Computed values

Hf4Co2IrCu in #166 | r²SCAN+SOC | MAE density: 0.070 MJ/m³ | E_MAE: 0.029 meV per magnetic atom
ScWMn4 in #216 | r²SCAN+SOC | MAE density: 7.08 MJ/m³ | E_MAE: 0.98 meV per magnetic atom